DFT results

| crystal | space group | system | theory | remark | result | experimental value |
|---|---|---|---|---|---|---|
| rhombohedral HfTaCN | R3m | - | PBE | - | mean atomic volume 11.5 Å³ per atom | - |
| VSSe | - | free-standing 2D crystal, two layers, parallel, Se over Se | LDA (VWN) | - | average DOS within approximately ±0.2 eV of the Fermi level 0.826 states/eV per atom; maximum local spin moment 0.000 μB | - |
| SnS$_2$ | - | free-standing 2D crystal, two layers, parallel, S over a deeper S | HSE06 | - | calculated energy band gap 2.33 eV | - |
| Zn2AsBr | - | ultrathin sheet | HSEsol | - | calculated minimum direct band gap 0.885 eV | - |
| orthorhombic V$_2$NbCN$_2$ | Amm2 | - | LDA | doubtful: it includes the strain energy of another functional's geometry | enthalpy of formation -0.96 eV atom⁻¹ | - |
| PtS$_2$ | - | free-standing 2D crystal | HSE06@PBE | - | IP 6.99 eV | - |
| In2Ga4AsPSb4 | P3m1 | 1 + 1 superlattice | PET-MAD-S 1.6 (machine-learned potential) | - | C$_{44}$ 26.36 GPa | - |
| YLuO3 | P-3m1 | 2 + 2 superlattice | mBJ | - | hole conductivity effective mass (directional harmonic mean) 1.138 m_0 | - |
| hcp Ir | - | - | RPBE | - | calculated energy band gap 0.00 eV | Ir (fcc, Fm-3m): band gap 0 eV (a metal, no gap) |
| hexagonal LiMg | P$\bar{6}$m2 | 1 + 1 superlattice | LAK | - | mean atomic volume 21.2 Å³ per atom | - |
| monoclinic PbSiSnGe | Pm | 2 + 2 superlattice | PBE+D3(BJ) | doubtful: it includes the strain energy of another functional's geometry | enthalpy of formation 0.25 eV atom⁻¹ | - |
| rhombohedral SnPbZrRuO$_6$ | R3m | 1 + 1 superlattice | MACE-MPA-0 (machine-learned potential) | - | highest Γ-point phonon frequency of the simulation cell 732.1 cm-1 | - |
| orthorhombic Ga$_3$AlSb$_2$As$_2$ | Pmm2 | 2 + 2 superlattice | r2SCAN | - | average distance between As and its 4 nearest neighbours 2.497 Å | - |
| orthorhombic TaNbP$_2$ | Imm2 | - | PBE | - | average DOS within approximately ±0.4 eV of the Fermi level 0.245 states/eV per atom | - |
| tetragonal CdMgO$_2$ | P$\bar{4}$m2 | - | PBEsol | - | Debye temperature from elastic constants 333.6 K | - |
| Th2N2BrCl | P21/m | 2 + 2 superlattice | r2SCAN | - | Voigt–Reuss–Hill shear modulus 40.00 GPa; aggregate Young's modulus Y (VRH) 99.86 GPa; Poisson's ratio ν$_H$ in the Hill approximation 0.248; aggregate compressional wave velocity V$_P$ 3.823 km s⁻¹; S-wave velocity of the polycrystalline material 2.212 km s⁻¹; Debye temperature from elastic constants 266.8 K | - |
| orthorhombic HfTiN | Pmn2$_1$ | - | PBEsol | - | average DOS within approximately ±0.4 eV of the Fermi level 0.504 states/eV per atom | - |
| monoclinic NaLiMgGeO$_4$ | C2/m | 2 + 2 superlattice | HSE06@PBE | - | calculated energy band gap 4.82 eV | - |
| MoS$_2$ | - | free-standing 2D crystal, two layers, parallel, S over S | optB86b-vdW | - | electron affinity (EA) 4.31 eV | - |
| BaNiPdAs2 | P21/m | 1 + 1 superlattice | PBEsol | - | mean atomic volume 20.5 Å³ per atom | - |
| monoclinic HfZrCN | C2/m | 1 + 1 superlattice | r2SCAN | - | mass density 9.974 g/cm³; average nearest-neighbour interatomic distance 2.291 Å; unit-cell edge length a 10.84 Å; cell parameter along the b axis 3.265 Å; lattice constant c 5.654 Å; ∠(a, c) of the conventional cell 100.0 deg | - |
| C | - | sheet, two layers, parallel, C over C | rev-vdW-DF2 | doubtful | bilayer binding energy 0.315 J/m2 | - |
| GeGaSbTe$_4$ | - | free-standing 2D crystal | rVV10 | doubtful | E$_{vac}$ − E$_F$ 5.00 eV | - |
| rhombohedral TiCrCo$_2$Sb$_2$ | R3m | - | LDA | - | magnetic moment 0.33 μB per atom | - |